Calculated properties

compound, space group, case, theory, remark, result
amorphous InGaZnO4 (cooled at 3 K/ps), -, "O vacancy (charge +1; the missing O was bonded to 3 In; nearest metals In at 1.8 Å, In at 2.3 Å, In at 2.4 Å, Ga at 2.9 Å and Ga at 3.5 Å)", LAK on r2SCAN geometries, not checked against measurements; a learned potential made the glass; it may ionize in a larger cell; this form is never the stable one in HSE06, "standard deviation of the whole ESR pattern from In, Ga and H hyperfine splittings 450.5 mT; standard deviation of the whole ESR pattern from In, Ga and H hyperfine splittings (without the nucleus that adds most) 35.8 mT; participation ratio of the spin (as a share of a cell of about 170 atoms) 0.045"
hydroxylated β-Ga2O3(010) surface with 5.8 terminal and 5.8 bridging OH groups per nm², -, "O atom (in GaHO; bonded to H and Ga) of the adsorbed product of the step (O)2GaEt* + H2O → (O)2Ga(OH)* + C2H6 (earlier: GaEt3 binds at O-H and loses Et as C2H6, then the grafted group loses Et as C2H6 to another O-H), adsorbed at a surface density of 0.73 × 10¹⁴ per cm²", r2SCAN+rVV10, the product may have lower forms, bond length O-H 0.96 Å; bond length O-Ga 1.80 Å; height above the adsorbate-free surface's top heavy atom 1.4 Å
"hydroxylated monoclinic ZrO2(-111), with 4.5 bridging OH per nm²", -, "reaction Ru(dmbd)(CO)3 → RuC9H10O3* (in which its C bonds to the surface's O; Ru(dmbd)(CO)3 = tricarbonyl(2,3-dimethylbutadiene)ruthenium), 1.33 nm² cell", ωB97M-V//r2SCAN+rVV10, r2SCAN+rVV10 missed its lab check on barriers, activation barrier (from the adsorbed state) 1.10 eV; transition-state energy (relative to the separated reactants) 0.08 eV
baddeleyite-type hafnium oxide, -, "nearest-neighbor C_{O}–N_{O} pair, charge 0, spin 1/2, on the O site with 4 Hf at a mean 2.20 Å and the O site with 3 Hf at a mean 2.08 Å, about C1 symmetry, nucleus: Hf with 6 O at 2.07 to 2.19 Å and 1 N at 2.35 Å, 2.99 Å from the atom with the most spin", PBEsol on HSE06 geometries, this charge is never the stable one, net spin on the atom (in its Voronoi cell) 0.032 electrons
Si2ON2, Cmc21, Cl on O's site, DFT (r2SCAN), this charge state isn't settled, "distance from the Cl atom to its nearest neighbour, Si (charge -2) 2.44 Å; displacement of the Cl atom from the lattice site (charge -2) 1.90 Å"
gas-phase reaction GaEtCl2 → GaCl2 + Et, -, -, ωB97M-V//PBE0-D3(BJ), not checked against measurements, bond dissociation enthalpy at 298 K 296.2 kJ/mol; Gibbs energy of reaction at 298 K and 1 bar 242 kJ/mol; Gibbs energy of reaction at 500 K and 1 bar 204 kJ/mol; Gibbs energy of reaction at 700 K and 1 bar 167 kJ/mol
orthorhombic (Pca2_1) Hf0.5Zr0.5O2(001) ferroelectric capacitor with Mo(110) electrodes at zero bias, -, "8 cation planes thick, ordered alloy, bcc Mo strained to fit the film, abrupt single-domain model, polarization counted from cubic fluorite, polarized from bottom to top, with one O vacancy in the outermost layer at the top interface, one per 79 Å², neutral cell", LDA on r2SCAN+rVV10 geometries, not checked against measurements, "vacancy formation energy (relative to O2 at 0 K, uncorrected) 4.45 eV"
solid Ti2(C4H10Se2)Cl8 (C4H10Se2 has SMILES CC[Se][Se]CC), -, "molecular lattice, space group P3121, primitive-cell Z = 3", r2SCAN-D4//rev-vdW-DF2, the same calculation in rev-vdW-DF2 missed its lab check on differences between like compounds, static sublimation energy (no vibrations) 119.1 kJ/mol; sublimation enthalpy at 298 K 114.9 kJ/mol; D4 dispersion part of the static sublimation energy 70.7 kJ/mol